r2SCAN gives As2 Mg1 O16 Ti5 (#65) an E_f of -2.71 eV per atom.

r2SCAN predicts that Pt1 Sn2 (#58) has a net magnetic moment μ of 0.00 μB/atom.